Within r2SCAN+U, NiFeO(AsO4) [P-1, #2] is found to have a maximum magnetic moment on an individual atom of 3.97 μB, a spontaneous magnetization of 0.13 T and an energy of the lowest non-ferromagnetic order relative to the ferromagnetic state of -59 meV per magnetic atom. KAl2Ge2 (potassium aluminum germanide) [Pnma, #62] was studied in DFT-r2SCAN, where its total magnetic moment per atom equals 0.0 μ_B/atom. BaSrZr2O3N2 [P4/nmm] was studied in DFT-PBEsol, where its total magnetic moment per atom equals 0.0 μ_B/atom. Co4Be3Si (cobalt beryllium silicide) [I4/mmm, #139] was studied in DFT-r2SCAN, where its rigidity modulus equals 159 GPa and its tensile modulus equals 387 GPa.